First-principles data

Task: estimate the r2SCAN result for monoclinic Li2Al4Te7 (C2).
Answer: formation energy from the elements -0.7 eV per atom

Q: What does r2SCAN+U give for tetragonal Ti3GeO8 (P-4m2)?
A: The bulk modulus is 200 GPa.